Computed values

InSe, nanosheet, +1.5% biaxial strain in its plane; HSE06@PBE; EA: 4.22 eV
SnSe, sheet; rSCAN (remark: doubtful); EA: 3.22 eV
GeSb2SeTe3, nanosheet, -1% uniaxial strain along a shortest lattice vector; DFT (PBEsol) (remark: doubtful); EA: 4.72 eV
MoSTe, nanosheet; HSE06 hybrid DFT (remark: doubtful); EA: 5.16 eV
MnTiCl6, nanosheet, +2.4% biaxial strain in its plane; r2SCAN meta-GGA; EA: 5.77 eV
HfSSe, sheet, +1.6% uniaxial strain along a shortest lattice vector, other dimensions held; DFT (PBE); EA: 4.98 eV
Pt4Tl2Bi3I3, sheet; RPBE (remark: doubtful); EA: 3.31 eV
GaN, nanosheet; DFT-LDA; EA: 3.14 eV
PbSnI6, nanosheet, +2.4% biaxial strain in its plane; HSE06+D3(BJ); EA: 5.06 eV
ordered Ge0.5Sn0.5SSe, nanosheet; HSE06 hybrid DFT; EA: 5.41 eV
BiInSe2Te, nanosheet; DFT (PBEsol) (remark: doubtful); EA: 4.87 eV
CoIrCl6, nanosheet, +2.25% biaxial strain in its plane; DFT-LDA; EA: 5.40 eV
H2CdO2, sheet; HSE06@PBE; EA: 1.83 eV
GeSe, nanosheet, +0.75% biaxial strain in its plane; PBEsol+SOC; EA: 3.48 eV
In3Se2S, nanosheet, +0.5% biaxial strain in its plane; DFT (PBEsol) (remark: doubtful); EA: 4.54 eV
ordered W0.5Mo0.5Te2, nanosheet, +2% biaxial strain in its plane; DFT (PBEsol); EA: 3.89 eV
Bi2SeTe2, sheet; HSEsol; EA: 4.54 eV
Hf2ZrS2Se4, nanosheet, -2% biaxial strain in its plane; HSE06@PBE; EA: 4.75 eV
ZrMo2O8, nanosheet, +0.5% biaxial strain in its plane; LAK; EA: 5.41 eV
GeSb2S2Te2, sheet; rSCAN (remark: doubtful); EA: 5.03 eV
SnSb2Se2Te2, sheet; RPBE (remark: doubtful); EA: 4.23 eV
InS, nanosheet, on the lattice of InSe; PBE0@PBE; EA: 4.33 eV
PtZrTiS6, nanosheet; DFT (PBEsol); EA: 5.29 eV
GeSb2Te4, nanosheet; DFT (PBE) (remark: doubtful); EA: 4.91 eV
ordered W0.5Mo0.5S2, nanosheet, -1.5% uniaxial strain in its plane, at right angles to a shortest lattice vector; revPBE+SOC; EA: 4.01 eV
PbI2, nanosheet; r2SCAN meta-GGA; EA: 3.76 eV
MoTe2, nanosheet, -0.5% biaxial strain in its plane; DFT (PBEsol); EA: 3.71 eV
ordered InSe0.5S0.5, nanosheet; PBE+D3 (remark: doubtful); EA: 4.63 eV
MoSSe, nanosheet, +2% biaxial strain in its plane; DFT (PBEsol) (remark: doubtful); EA: 3.93 eV
InCl3, sheet, on the lattice of InBr3; DFT (PBEsol); EA: 4.66 eV
WSeTe, nanosheet, +0.5% uniaxial strain along a shortest lattice vector; DFT (PBEsol); EA: 3.44 eV
ordered SnS1.5Se0.5, nanosheet, +3% uniaxial strain along a shortest lattice vector; r2SCAN meta-GGA; EA: 5.40 eV